Simulation summary

AuCuSn2 in #44, (0 1 0) facet, 10.5 Å film / PBEsol / electron work function: 4.5 eV
tetragonal MoO2, (1 0 0) facet, 4.7 Å film / LDA / DOS within ~0.2 eV of E_F: 0.883 states/eV per atom / spin polarization near the Fermi level: -13.18 % / highest spin magnetic moment among all atomic sites: 0.612 Bohr magnetons
Nb6PtAu in #200 / PBEsol / Debye temperature from elastic constants: 354.9 K
SnGe3 in C2/m, (001) surface, 7.2 Å film, hydrogen-capped / PBEsol / E_vac − E_CBM: 3.9 eV
In6P3SbAs2 in P31m, (10-10) surface, 12.8 Å film / r2SCAN+rVV10 / surface energy γ: 0.6 J/m²
ZrRuO4 in #109 / SCAN (remark: doubtful: it includes the strain energy of another functional's geometry) / ΔE_f: -2.4 eV per atom
berndtite (SnS2) in #164, 2D sheet, 5 layers / PBE+D3 / E_vac − E_CBM: 5.4 eV; vs experiment: SnS2 (P-3m1): electron affinity = 4.16 eV (single crystal, 300 K, slight surface contamination, possible band bending, XPS and IPES)
PbBi in #11, (0 1 0) facet, 4.5 Å film / PBEsol / DOS within ~0.2 eV of E_F: 0.411 states/eV per atom